compound & symmetry & system & observed & functional & remark & result \\
\hline
cubic RaBaFeMoO₆ & F4̄3m & - & - & r2SCAN+U & - & magnetic moment 0.0 μB per atom \\
Mn4CoGa & Pmn21 & - & - & r2SCAN & - & density 7.11 g/cm³; cohesive energy 3.58 eV/atom; states at Fermi level 0.45 per eV per atom \\
Tl2Ba4Cu2O9 & Pmmm & - & - & r2SCAN & - & volume 17 Å³ per atom \\
monoclinic Te₃I₂ & C2/m & - & - & HSE06 & - & theoretical band gap 0.0 eV \\
ZnBeS2 & Cm & start: r²SCAN & - & GW (G0W0@r2SCAN) & - & theoretical band gap 5.1 eV \\
orthorhombic LiLuSiO₄ & Pbcn & - & - & an optimally tuned hybrid (PBE-based) & - & tuned share of exact exchange at short range 32.7 %; spread of the Wannier function that it's tuned on 0.90 Å² \\
rhombohedral U₃AsN₄ & R3̄m & - & - & r2SCAN & - & formation energy -1.6 eV per atom \\
LaAuTe & Pnma & - & - & PBE & - & theoretical least direct gap 0.13 eV \\
MoBr2Cl & Fddd & - & - & r2SCAN+U+rVV10 & - & volume 28 Å³ per atom \\
monoclinic Li₂ZrO₃ & C2/c & - & - & PBE & - & shear modulus 52 GPa; Young's modulus 133 GPa \\
YNiTe & P4/nmm & - & - & PBE & - & formation energy -0.6 eV per atom \\
cubic Cs₂MgHgF₆ & Fm3̄m & - & - & r2SCAN+rVV10 & - & formation energy -2.9 eV per atom \\
monoclinic LiSbSeS & Cc & - & - & HSE06 & - & theoretical least direct gap 0.98 eV; theoretical band gap with spin-orbit coupling 0.89 eV; density 4.12 g/cm³; energy above competing phases 40 meV/atom \\
tetragonal Tl₂CoF₄ & I4/mmm & - & - & r2SCAN & - & largest atomic moment 2.57 μB; magnetisation 0.00 T \\
trigonal MgZrI₄ & P3m1 & - & - & r2SCAN+rVV10 & - & magnetic moment 0.0 μB per atom \\
PuF4 & P-421c & - & - & HSE06 & - & volume 13 Å³ per atom \\
hexagonal CeSi₂ & P6/mmm & - & CeSi2 (I41/amd): formation enthalpy -50 kcal/mol (298 K) & r2SCAN & - & formation energy -0.7 eV per atom \\
rhombohedral MoSiTe₃ & R3̄ & - & - & r2SCAN+rVV10 & - & magnetic moment 0.0 μB per atom \\
orthorhombic Rb₂CrF₄ & Cmce & - & - & r2SCAN+U & the magnetic order is undecided & magnetic moment 0.6 μB per atom \\
tetragonal Cr₂ClF₅ & I4₁md & - & - & a study of an altermagnet's splitting in HSE06 (with r2SCAN+U's k-mesh correction) & - & mean altermagnetic splitting in HSE06 0.044 eV \\
ScMoI2Br4 & Pmma & - & - & r2SCAN+rVV10 & - & largest atomic moment 2.01 μB; magnetisation 0.00 T; lead of parallel spins over the best other order -216 meV per magnetic atom \\
monoclinic FeNbV₂O₈ & P2/m & double counting: following, kelvin: 600 & - & PBEsol+DMFT at 600 K & - & magnetic ions' share of the states at the poorer edge of that gap 63 % \\
GdAlO₃ perovskite & Pnma & - & shear modulus 120 GPa (perovskite, isotropic aggregate) & r2SCAN+rVV10 & - & shear modulus 125 GPa; Young's modulus 313 GPa \\
monoclinic Mg₂NiMn₃O₈ & C2/m & - & - & r2SCAN & - & energy above competing phases 25 meV/atom \\